First-principles data

a (0001)-oriented Fe2Al surface in P-3m1 (t_film = 7.6 Å) was studied in MACE-MPA-0 (machine-learned potential), where its surface energy σ equals 2.55 J/m^2. a (10-10)-oriented YPdZn surface in P-62m (t_film = 12.5 Å) was studied in PET-MAD-S 1.6 (machine-learned potential), where its surface energy σ equals 1.49 J/m^2. Within HSE06 hybrid DFT, a (11-20)-oriented AlNbCN surface in P3m1 (t_film = 6.4 Å) (remark: doubtful: it includes the strain energy of another functional's geometry) is found to have a surface energy σ of 1.48 J/m^2. Within optB88-vdW, the (110) surface of LaIrAl2 in Cmcm (7.8 Å film) (remark: doubtful: it includes the strain energy of another functional's geometry) is found to have a surface energy σ of 1.56 J/m^2. The (100) surface of SrCu2SiS4 in I-42m (6.1 Å film) was studied in r2SCAN+SOC (remark: doubtful: it includes the strain energy of another functional's geometry), where its surface energy σ equals 0.41 J/m^2. a (100)-oriented W2CoPt surface in I4/mmm (t_film = 3.8 Å) was studied in HSE03+SOC (remark: doubtful: it includes the strain energy of another functional's geometry), where its surface energy σ equals 3.01 J/m^2. a (100)-oriented Pd7Ni5 surface in C2/m (t_film = 5.4 Å) was studied in GGA-PBEsol, where its surface energy σ equals 1.94 J/m^2. The (100) surface of Ti6MoCu in I4/mmm (10.7 Å film) was studied in HSE06 hybrid DFT (remark: doubtful: it includes the strain energy of another functional's geometry), where its surface energy σ equals 1.88 J/m^2. Within r2SCAN meta-GGA, a (101)-oriented Fe5Co3Pd2 surface in P4/mmm (t_film = 10.8 Å) is found to have a surface energy σ of 2.39 J/m^2. Within HSE06 hybrid DFT, a (110)-oriented beta-TaNO surface (t_film = 10.5 Å) is found to have a surface energy σ of 1.80 J/m^2. Within EAM (force field), a (10-11)-oriented Co2Al3 surface in R-3m (t_film = 4.7 Å) is found to have a surface energy σ of 1.43 J/m^2. a (010)-oriented La3Pd2Sn4 surface in C2/m (t_film = 9.4 Å) was studied in PET-OMat-S (machine-learned potential), where its surface energy σ equals 0.84 J/m^2. Within BEEF-vdW, a (10-11)-oriented Ir3Cu2 surface in R-3m (t_film = 9.2 Å) (remark: doubtful: it includes the strain energy of another functional's geometry) is found to have a surface energy σ of 2.40 J/m^2. The (100) surface of NbVO5 in P4/nmm (10.2 Å film) was studied in SevenNet-l3i5+D3(BJ) (machine-learned potential), where its surface energy σ equals 0.82 J/m^2. Within HSE06 hybrid DFT, a (001)-oriented SrGaP surface in Pnma (t_film = 8.7 Å) (remark: doubtful: it includes the strain energy of another functional's geometry) is found to have a surface energy σ of 0.68 J/m^2. The (001) surface of Sc5CN4 in I4/m (6.7 Å film) was studied in rev-vdW-DF2 (remark: doubtful: it includes the strain energy of another functional's geometry), where its surface energy σ equals 1.52 J/m^2. Within r2SCAN meta-GGA, a (110)-oriented fluorite-type mercury difluoride surface (t_film = 9.8 Å) is found to have a surface energy σ of 0.53 J/m^2. Within GGA-PBEsol, a (100)-oriented Ti5Zn2Al surface in I4/mmm (t_film = 9.9 Å) is found to have a surface energy σ of 1.97 J/m^2. Within HSE06 hybrid DFT, a (110)-oriented Y2CoAl surface in P4/mmm (t_film = 7.2 Å) (remark: doubtful: it includes the strain energy of another functional's geometry) is found to have a surface energy σ of 1.34 J/m^2. a (100)-oriented Cs2SbOF5 surface in I4mm (t_film = 6.3 Å) was studied in HSE06 hybrid DFT, where its surface energy σ equals 0.10 J/m^2. The (10-10) surface of Ag2V3S6Te in P-62m (14.1 Å film) was studied in GGA-PBEsol, where its surface energy σ equals 1.13 J/m^2. a (11-20)-oriented Sc4C2SbTe surface in P-6m2 (t_film = 5.2 Å) was studied in HSE06 hybrid DFT (remark: doubtful: it includes the strain energy of another functional's geometry), where its surface energy σ equals 1.35 J/m^2. The (010) surface of SrCa2Te3 in Immm (9.6 Å film) was studied in GGA-PBEsol, where its surface energy σ equals 0.34 J/m^2. The (001) surface of MgGaAs in C2 (22.5 Å film) was studied in HSE06 hybrid DFT (remark: doubtful: it includes the strain energy of another functional's geometry), where its surface energy σ equals 0.32 J/m^2. The (11-20) surface of Sc2SbTe in P63/mmc (10.2 Å film) was studied in GGA-PBEsol, where its surface energy σ equals 1.00 J/m^2. a (001)-oriented potassium tetrahydridoborate surface in P4_2/nmc (t_film = 13.0 Å) was studied in GGA-PBEsol, where its surface energy σ equals 0.12 J/m^2. Within r2SCAN meta-GGA, the (100) surface of Fe4Pt4Ni in I4/mmm (4.0 Å film) is found to have a surface energy σ of 2.33 J/m^2. Within MACE-MPA-0 (machine-learned potential), the (100) surface of ZrNb2N in P4/nmm (9.8 Å film) is found to have a surface energy σ of 2.19 J/m^2. Within HISS, a (100)-oriented CdHg4S2Se3 surface in Imm2 (t_film = 6.4 Å) (remark: doubtful: it includes the strain energy of another functional's geometry) is found to have a surface energy σ of 0.28 J/m^2. Within r2SCAN meta-GGA, the (100) surface of YScSi in I4/mmm (8.3 Å film) is found to have a surface energy σ of 1.39 J/m^2. Within HSE06 hybrid DFT, the (11-20) surface of Ba2SH2 in P-3m1 (8.9 Å film) is found to have a surface energy σ of 0.50 J/m^2. a (010)-oriented CuVO3 surface in Cm (t_film = 6.3 Å) was studied in DFT-LDA (remark: doubtful: it includes the strain energy of another functional's geometry), where its surface energy σ equals 1.02 J/m^2.